Computed values

Q: What does transition-state theory with Eckart tunneling on ωB97M-V//ωB97X-D3(BJ) give for the oxidative addition reaction Rh(CH₂CHCH₂)(CO)₂ + HBr → RhH(CH₂CHCH₂)Br(CO)₂ in the gas phase (remark: this method missed its lab check on rates; may be far slower at low pressure)?
A: The common logarithm of the limiting high-pressure reaction probability per collision at 100 °C is -10.5, the common logarithm of the limiting high-pressure reaction probability per collision at 200 °C is -9.2, the common logarithm of the limiting high-pressure reaction probability per collision at 300 °C is -8.3 and the common logarithm of the limiting high-pressure reaction probability per collision at 400 °C is -7.7.

Task: estimate the r²SCAN+rVV10//rev-vdW-DF2 result for Al(CH3)3 adsorbed on Al-terminated RuAl(100) precovered with 14.9 F per nm² (1.07 nm² cell) (remark: the same calculation in rev-vdW-DF2 missed its lab check on clean surfaces; the surface itself rearranges).
Answer: surface binding energy of the adsorbate, Eb (negative if bound) -0.85 eV

Q: What does r²SCAN with a full core hole give for an O atom (neighbours Zn at 2.02 Å (which has 4 O), Zn at 2.03 Å (4 O), In at 2.20 Å (5 O), In at 2.24 Å (6 O)) in amorphous In-Zn oxide (In:Zn = 1:3) (defect-free, quenched sample 6, 1 eV broadening, energy scale calibrated to ZnO's measured peak) (remark: not checked against measurements; a learned potential made the glass)?
A: The O K-edge XANES peak height (absolute cross section, peak 1 of 4) is 0.98 Mb, the O K-edge XAS intensity at the top of peak 2 of 4 (as a cross section) is 0.80 Mb, the maximum cross-section of the 3rd of 4 peaks in the O K-edge absorption spectrum is 0.72 Mb and the maximum cross-section of the 4th of 4 peaks in the O K-edge absorption spectrum is 0.42 Mb.

Task: estimate the DFT (LDA) result for Sc-doped polar orthorhombic Hf₀.₅Zr₀.₅O₂ (Pca2₁) with Sc on 12.5% of cation sites and charge-compensating vacancies on 3.12% of O sites (lattice-matched to the polar phase's (001) plane under 0% biaxial strain, own minimum-energy orientation, cation disorder from a single Hf₁₄Zr₁₄Sc₄O₆₂ SQS) (remark: not checked against measurements).
Answer: theoretical bandgap energy (counting any defect levels) 3.7 eV

Task: estimate the HISS + one-dimensional multiphonon theory with HSE06 coupling result for the Be–vacancy complex (Be_Ga–V_O) in beta-Ga₂O₃ [C2/m, monoclinic] (mean bond lengths 1.84 Å to the 4 O neighbours of the Ga site and 1.91 Å to the 3 Ga neighbours of the O site, net magnetization 1 μB at charge 0 and 0 μB at charge -1, metastable configuration of charge -1) (remark: one charge is never the lowest (negative U); such values missed their lab check badly, and real capture can be far faster).
Answer: direct nonradiative multiphonon electron capture cross section at T = 300 K, initial charge state 0 1.7e-14 cm²

Q: What does DFT-r2SCAN give for MgZnO2 (Pmc21) with Hf on 6.25% of the Zn sites (1.3×10²¹ cm⁻³) (ordered alloy, periodic array of neutral dopants, at the undoped r2SCAN lattice, site symmetry m) (remark: not checked against measurements)?
A: The average Hf nearest-neighbor distance is 2.013 angstrom, the shortest Hf nearest-neighbor distance is 1.945 angstrom, the longest bond length around Hf is 2.068 angstrom, the displacement Δr of Hf relative to the host lattice site is 0.20 angstrom and the mean radius R1 of the replaced atom's first coordination shell in the dopant-free host is 1.982 angstrom.

Q: What does r²SCAN ΔSCF on r²SCAN+rVV10 geometries give for a surface Cu atom (bonded to 9 Cu, and to In of the adsorbate; level with the adsorbate-free surface's top heavy atom; one of 2 alike) beside reacted InI3 (split into In (on Cu) and 3 × I (on Cu)) on clean Cu(111) surface (surface coverage 1.14 nm⁻²) (remark: its lab check passed, but had no case like this; other products may be lower)?
A: The Cu 2p3/2 binding energy (referenced to the Fermi level, calibrated to one measured line) is 932.81 eV, the ΔBE(Cu 2p3/2) vs. the substrate peak is 0.01 eV, the Cu 2p3/2 XPS shift due to initial-state effects, measured from the substrate's own peak is -0.09 eV and the Cu 2p3/2 core-level shift from the substrate line (final-state part only) is 0.10 eV.

Task: estimate the PBEsol on r²SCAN geometries result for Os on Si's site in NiSi2 [Fm-3m] (remark: not checked against measurements).
Answer: Os impurity formation energy, referenced to bulk Os and bulk Si 0.75 eV